Simulation summary

With hybrid DFT (HSE06), we obtain for the (F(O) + In(Hf)) complex in monoclinic HfO2 (P2_1/c) (charge -1, spin 1/2, on the O site with 3 Hf at a mean 2.08 Å, about C1 symmetry, nucleus: O with 3 Hf at 2.11 to 2.20 Å and 1 In at 2.29 Å, 2.29 Å from the atom with the most spin) (remark: this charge is never the stable one) an isotropic hyperfine parameter a for ¹⁷O of -44.3 MHz, an anisotropic part b of the ¹⁷O hyperfine interaction (A∥ = a_iso + 2b) of -3.16 MHz, an oxygen-17 quadrupole coupling constant (QCC) of 0.61 MHz, a η of 0.82, a spin density integrated over the atom's Voronoi cell of 0.036 electrons and a PAW-sphere s spin population of the atom of 0.005 electrons. With r2SCAN+rVV10, we obtain for a lone Sn ad-atom directly on TiC(100), with no layer in between (remark: this method missed its lab check on metal adatoms) an adsorption energy relative to the free atom (negative = bound) of -2.876 eV. With LAK on r2SCAN geometries, we obtain for a Zn atom (bonded to 4 O; 3.15 Å from the defect) at interstitial H (charge +1; as a hydroxyl; nearest metals Zn at 2.4 Å, Zn at 2.4 Å, Zn at 2.5 Å, Zn at 2.8 Å and Zn at 2.8 Å) in amorphous indium-zinc oxide (1:5 In:Zn) (remark: such values missed their lab check; a learned potential made the glass) a C_Q (e²qQ/h) of ⁶⁷Zn of -26.6 MHz. Calculations on the gas-phase ligand exchange Ni(acac)2 + AlH(CH3)2 → NiH(acac) + Al(acac)(CH3)2 (acac: acetylacetonate) with transition-state theory with Eckart tunneling on ωB97M-V//ωB97X-D3(BJ) (remark: not checked against measurements; in ωB97M-V at 300 °C it's limited by collisions, so only an upper bound; a ground state's spin is unsure; overstated, as the saddle lies below the reactants; a second search found a slower path, over a saddle) yield a base-10 logarithm of the high-pressure-limit probability of reaction per collision at 100 °C of 0.0, a base-10 logarithm of the high-pressure-limit probability of reaction per collision at 200 °C of 0.0, a base-10 logarithm of the high-pressure-limit probability of reaction per collision at 300 °C of 0.0 and a base-10 logarithm of the high-pressure-limit probability of reaction per collision at 400 °C of 0.0. With rev-vdW-DF2, we obtain for an ordered monolayer of the amine C12H27N (R-NH2 → RNH2*, R = dodecyl) on bare θ-TaN(0001), ending in Ta (5.38 molecules per nm², 2 per cell) (remark: this kind of calculation missed its lab check; such tilts were far too large) an average tail tilt angle from the surface normal of 26 deg. Calculations on an ordered monolayer of C6H6O (R-OH → RO* + ½ H2, R = phenyl) on clean Ir(111) (molecular coverage 5.24 nm⁻², 2 per periodic cell) with r2SCAN+rVV10 on rev-vdW-DF2 geometries (remark: not checked against measurements; a thicker slab probably binds a little more strongly) yield a reaction energy per molecule relative to the uncoated surface and gas-phase molecules (negative = favorable) of -0.33 eV. Calculations on the band of the skeletal bend at C bonded to two C and three Ru (one mode per cell) at the reacting site after the step RuCp2 → C10H9Ru* + H* (RuCp2 dissociates at a C-H bond of a ring) on Ru(0001), with a quarter layer of O in hcp hollows (2×2) (lateral cell size 1.0 nm²) with r2SCAN+rVV10 (remark: such values missed their lab check in r2SCAN+rVV10; the product may have lower forms) yield a harmonic frequency of 559 1/cm. Calculations on the intermediate in the aqueous cleavage of the Ti-N bond of Ti(OH)3-NHTi(OH)3 (a cluster model of the oxidised surface of a nitride of Ti) by F⁻ (3 further explicit waters, etchant at 1 mol/L, a path on which the metal first binds the new group; at this point: with the bond whole and a new group other than water on the metal) with ωB97M-V/SMD//B3LYP-D4 yield a bond order (Wiberg) of the new Ti–F linkage of 0.60. Calculations on a surface Cu atom (bonded to 9 Cu, and to In of the adsorbate; level with the adsorbate-free surface's top heavy atom; one of 2 alike) beside reacted InI3 (split into In (on Cu) and 3 × I (on Cu)) on clean Cu(111) (surface coverage 1.14 nm⁻²) with r2SCAN on r2SCAN+rVV10 geometries (remark: other products may be lower) yield a net Bader charge of the copper atom in the ground state of -0.08 e, a final-state Bader charge of Cu, including the core-hole charge of 0.41 e and a max–min spread in initial-state Cu 2p3/2 chemical shifts among like atoms of 0.09 eV. With RPBE, we obtain for a single Zr atom adsorbed on Ni(100) (remark: the same calculation in r2SCAN+rVV10 missed its lab check on metal adatoms; the adatom is metastable, as it's lower once it enters or rearranges the surface) an adsorption energy relative to the free atom (negative = bound) of -6.164 eV. With DD-PBE0 on HSE06 geometries, we obtain for the (V(Al) + H(i)) complex in theta-Al2O3 (charge +1, spin 3/2, on the Al site with 4 O at a mean 1.77 Å, about Cs symmetry, nucleus: Al with 6 O at 1.85 to 2.01 Å, 1.91 Å from the atom with the most spin, mean of 2 alike) a ²⁷Al quadrupolar coupling constant of 3.48 MHz and a spin density integrated over the atom's Voronoi cell of -0.006 electrons. Calculations on bond scission in Rh(CH2CHCH2)(CO)2* to give Rh(CO)2* and CH2CHCH2* on the RhAl(110) slab terminated by Al and Rh and precovered with rhodium at 15.8 atoms/nm² (simulation cell of 1.01 nm² in the surface plane) with RPBE//rev-vdW-DF2 (remark: it may split as it lands; the saddle is mainly another motion than the bond's breaking) yield a reaction barrier measured from the adsorbed reactant of 1.61 eV. With HISS, we obtain for the (In(Ga) + N(i)) complex in alpha-GaN (total spin moment of 1 μB in the 0 charge state and 0 μB in the -1 charge state) (remark: the pair isn't bound at some charges; such values missed their lab check) an emission FWHM at 0 K for hole capture in charge state -1 of 0.46 eV. With r2SCAN on r2SCAN+rVV10 geometries, we obtain for a C atom (bonded to 2 H, C and S) of intact adsorbed EtSH on unpassivated Si(111) surface in the 2×2 adatom–rest-atom structure (surface coverage 0.65 nm⁻²) (remark: the real surface's full reconstruction is left out; at best metastable, as a reacted form is lower) a net Bader charge of the carbon atom in the ground state of -0.12 e. With rev-vdW-DF2//r2SCAN+rVV10, we obtain for a neutral S atom on Si's site in clean 2×1 Si(001) with all top-layer sites occupied by phosphorus (2.36 nm² slab cell) (remark: r2SCAN+rVV10 missed its lab check; may include the trapping of the dopant's carrier; the dopant has lost some of that site's bonds) a ΔE_seg (L9 → L4, trough site between dimer rows), <0 favourable of 0.07 eV. With PBEsol on r2SCAN geometries, we obtain for cadmium diffusion by exchange with a vacancy in RhSi (Pnma) (Si-substitutional, in a pair with V_Si, axes chosen so that c > a > b, rich limits at Δμi = 0 or zero vacancy formation energy, whichever is reached first, without other compounds) (remark: the same calculation in r2SCAN missed its lab check; diffusion in real samples may be far faster) a Rh-rich activation energy for diffusion via equilibrium vacancies of 2.24 eV and a Si-rich activation energy for diffusion via equilibrium vacancies of 4.01 eV.